Q: What does r2SCAN give for the C-Ti pair (C(i)–Ti(Si)) in 4H-SiC (4H phase, q = -2, Si and C lattice sites with 4 Si–C distances of 1.88–1.89 Å and 4 C–Si distances of 1.88–1.90 Å, respectively) (remark: such values missed their lab check)?
A: The ΔEB(C 1s) w.r.t. perfect bulk (initial-state approx., 1 atom, 1.0 Å from defect center) is -2.12 eV, the ΔEB(C 1s) w.r.t. perfect bulk (initial-state approx., 1 atom, 1.4 Å from defect center) is -2.07 eV, the ΔEB(C 1s) w.r.t. perfect bulk (initial-state approx., 1 atom, 2.3 Å from defect center) is -1.64 eV, the ΔEB(C 1s) w.r.t. perfect bulk (initial-state approx., 1 atom, 2.6 Å from defect center) is -1.22 eV, the ΔEB(C 1s) w.r.t. perfect bulk (initial-state approx., 1 atom, 2.8 Å from defect center) is -1.61 eV and the ΔEB(C 1s) w.r.t. perfect bulk (initial-state approx., 1 atom, 2.9 Å from defect center) is -0.93 eV.

Q: What does r2SCAN give for the H-S pair (H(i)–S(C)) in cubic diamond (C) (charge state -1) (remark: such values missed their lab check; one k-point can split like atoms by about 0.3 eV)?
A: The initial-state C 1s core-level binding-energy shift relative to the perfect crystal, averaged over 2 atoms 1.7 Å from the defect center is -1.71 eV, the ΔEB(C 1s) w.r.t. perfect bulk (initial-state approx., 1 atom, 1.8 Å from defect center) is -1.62 eV, the initial-state C 1s core-level binding-energy shift relative to the perfect crystal, averaged over 2 atoms 2.0 Å from the defect center is -0.69 eV, the ΔEB(C 1s) w.r.t. perfect bulk (initial-state approx., 1 atom, 2.1 Å from defect center) is -0.63 eV, the ΔEB(C 1s) w.r.t. perfect bulk (initial-state approx., 1 atom, 2.2 Å from defect center) is -0.65 eV and the initial-state ΔEB(C 1s), defective minus perfect crystal, for a single atom 2.4 Å from the defect centre (lower signed value of 2 site types there) is -1.24 eV.